{"formula": "clean InN (10-10) facet", "case": "reaction GeH4(g) → GeH3* + H* (dissociative adsorption; GeH3 goes to the In atom and H to the N atom) at two bonded surface atoms (bare In and bare N), 1.61 nm² surface cell", "xc": "rev-vdW-DF2//r²SCAN+rVV10", "remark": "r2SCAN+rVV10 missed its lab check on barriers; the saddle may be that of another motion", "Ea from an intermediate [eV]": 1.24, "ΔE‡ measured from the infinitely separated reactants [eV]": -0.20, "reverse barrier [eV]": 2.17}